Al2Cl3F3 (Fmmm, #69) / TPSS (remark: doubtful: it includes the strain energy of another functional's geometry) / ΔE_mix vs. Pm-3m AlF3 and Pm-3m AlCl3: 86.07 meV atom⁻¹